Computed values

TlYTe2 (R-3m) by HSE06 → calculated E_gap 1.03 eV
Li3Sc(BO3)2 (P21/c) by r2SCAN (remark: may include the filling of a band) → extraction voltage of the most weakly bound Li atom 5.03 V, Eb of the most loosely bound Li atom 5.03 eV
orthorhombic SrMoO3(101) surface by the study of adsorption in BEEF-vdW (on RPBE's structures) → Bayesian error estimate σ for the adsorption energy of oxygen (BEEF-vdW) 0.25 eV
tetragonal W5Si3(100) surface by r2SCAN → surface formation energy 2.48 J/m^2